First-principles data

Task: estimate the r2SCAN+rVV10 result for HfBaTeSe$_{2}$ (Pnma).
Answer: magnetic moment 0.0 Bohr magnetons per atom

Q: What does r²SCAN give for CrTlSe$_{2}$ (R3m)?
A: The formation energy per atom is -0.7 eV atom⁻¹.